{"formula": "Ca2Au3Ga", "sg": "No. 166", "xc": "SevenNet-l3i5 (machine-learned potential)", "remark": "without LO-TO splitting", "top zone-centre optical mode [cm-1]": 186}
{"formula": "TaMoCo3Al3", "sg": "No. 25", "xc": "SevenNet-0 (machine-learned potential)", "remark": "without LO-TO splitting", "top zone-centre optical mode [cm-1]": 368}
{"formula": "Zr5TaSiC3", "sg": "P3m1", "xc": "PET-OMat-S (machine-learned potential)", "remark": "without LO-TO splitting", "top zone-centre optical mode [cm-1]": 580}
{"formula": "Mo2Co3Al", "sg": "No. 194", "xc": "PET-OMat-S (machine-learned potential)", "remark": "without LO-TO splitting", "top zone-centre optical mode [cm-1]": 480}
{"formula": "In4Ga3P5As2", "sg": "No. 160", "xc": "PET-OMat-S (machine-learned potential)", "remark": "without LO-TO splitting", "top zone-centre optical mode [cm-1]": 232}
{"formula": "AgAuSn", "sg": "No. 216", "xc": "vdW-DF3-opt1", "remark": "without LO-TO splitting", "top zone-centre optical mode [cm-1]": 139}
{"formula": "TaNbN2", "sg": "No. 44", "case": "-1% equibiaxial strain in (001)", "xc": "PBEsol", "remark": "without LO-TO splitting", "top zone-centre optical mode [cm-1]": 601}
{"formula": "Mg2TiAu2Ga2", "sg": "No. 166", "xc": "PET-MAD-S 1.6 (machine-learned potential)", "remark": "without LO-TO splitting", "top zone-centre optical mode [cm-1]": 287}
{"formula": "SrMg2F6", "sg": "No. 12", "xc": "SevenNet-0 (machine-learned potential)", "remark": "without LO-TO splitting", "top zone-centre optical mode [cm-1]": 458}
{"formula": "Ba6SnSiO2", "sg": "No. 123", "xc": "SG4", "remark": "without LO-TO splitting", "top zone-centre optical mode [cm-1]": 297}
{"formula": "Mn2Rh3Bi", "sg": "P-3m1", "xc": "PET-OMat-S (machine-learned potential)", "remark": "without LO-TO splitting", "top zone-centre optical mode [cm-1]": 204}
{"formula": "LiMnBi", "sg": "No. 129", "xc": "PBEsol", "remark": "not the ground state; without LO-TO splitting", "top zone-centre optical mode [cm-1]": 298}
{"formula": "USn", "sg": "No. 221", "xc": "SevenNet-l3i5 (machine-learned potential)", "remark": "without LO-TO splitting", "top zone-centre optical mode [cm-1]": 140}
{"formula": "Ti2TaMoGe2", "sg": "No. 26", "xc": "PET-OMat-S (machine-learned potential)", "remark": "without LO-TO splitting", "top zone-centre optical mode [cm-1]": 311}
{"formula": "YBO2Se", "sg": "No. 36", "xc": "MACE-MPA-0+D3(BJ) (machine-learned potential)", "remark": "without LO-TO splitting", "top zone-centre optical mode [cm-1]": 1454}
{"formula": "ZrS2I2", "sg": "No. 2", "xc": "SevenNet-0+D3(BJ) (machine-learned potential)", "remark": "without LO-TO splitting", "top zone-centre optical mode [cm-1]": 492}